crystal  case  functional  remark  result
In-Ga-Zn oxide (amorphous, 1:2:1 metal atomic ratio)  O atom (bonded to 2 In and 1 Ga; 3.60 Å from the defect) at interstitial H (charge -1; as a hydroxyl; nearest metals In at 2.6 Å, Ga at 2.6 Å, In at 2.6 Å, Ga at 2.9 Å and Ga at 3.3 Å)  r²SCAN  such values missed their lab check; a learned potential made the glass; metals trap two of the electrons, and in HSE06 such forms are almost never as stable as charge +1; includes a lasting rearrangement of the glass  quadrupole coupling C_Q of ¹⁷O 5.53 MHz; field-gradient asymmetry η 0.71
amorphous In-Ga-Zn oxide (In:Ga:Zn = 5:1:3)  O atom (bonded to 2 In and 2 Zn at 2.02 to 2.21 Å), defect-free, quenched sample 3  r²SCAN with semicore states  such values missed their lab check; a learned potential made the glass; the sign means little, as η is near 1  quadrupole coupling C_Q of ¹⁷O -2.23 MHz